Simulation summary

rev-vdW-DF2 gives the surface step Al(acac)I2(ads) → Al(acac)I(ads) + I(ads) on Al3Sc(111) (Al/Sc termination) (acac: acetylacetonate) a breaking Al-I bond distance at the TS of 3.45 Å, an absolute value of the transition-state imaginary frequency, frozen slab of 36 1/cm, a net QTAIM charge on the adsorbate in the transition state of -2.84 e and a ΔE_ZPE‡ for the forward reaction of -0.02 eV.
rev-vdW-DF2 predicts that surface decomposition of AlI4* to AlI3* + I* on the Al termination of Al3Ta(110) has a breaking Al-I bond distance at the TS of 3.80 Å, an absolute value of the transition-state imaginary frequency, frozen slab of 11 1/cm, a net QTAIM charge on the adsorbate in the transition state of -1.52 e and a ΔE_ZPE‡ for the forward reaction of 0.00 eV.
rev-vdW-DF2 predicts that the reaction AlH2I* → AlH2* + I* on Al-terminated γ-TiAl(110) has a breaking Al-I bond distance at the TS of 3.33 Å, an absolute value of the transition-state imaginary frequency, frozen slab of 32 1/cm, a net QTAIM charge on the adsorbate in the transition state of -1.22 e and a ΔE_ZPE‡ for the forward reaction of -0.04 eV.